DFT results

| Crystal | System | Functional | Remark | Result |
|---|---|---|---|---|
| gaseous Hf(NH2)3 | name: triamidohafnium | ωB97M-V//ωB97X-D3(BJ) | - | Hf(6s) character of the attached electron's orbital at the anion's equilibrium geometry 42 %; Hf(5d) character of the attached electron's orbital at the anion's equilibrium geometry 38 %; proportion of the additional electron's orbital in the relaxed negative ion not described by the free atoms' occupied shells 13 %; excess-electron orbital RMS radius (optimised anion) 2.6 Å |
| gaseous HfF4(thf) | name: tetrafluoro(tetrahydrofuran)hafnium | ωB97M-V//ωB97X-D3(BJ) | the ion is at best metastable | Hf(6s) character of the attached electron's orbital at the anion's equilibrium geometry 42 %; Hf(5d) character of the attached electron's orbital at the anion's equilibrium geometry 38 %; proportion of the additional electron's orbital in the relaxed negative ion not described by the free atoms' occupied shells 14 %; excess-electron orbital RMS radius (optimised anion) 1.9 Å |
| gaseous HfS2 | name: hafnium disulfide | ωB97M-V//ωB97X-D3(BJ) | - | Hf(6s) character of the attached electron's orbital at the anion's equilibrium geometry 53 %; Hf(5d) character of the attached electron's orbital at the anion's equilibrium geometry 26 %; S(3p) character of the attached electron's orbital at the anion's equilibrium geometry 8 %; proportion of the additional electron's orbital in the relaxed negative ion not described by the free atoms' occupied shells 12 %; excess-electron orbital RMS radius (optimised anion) 2.0 Å |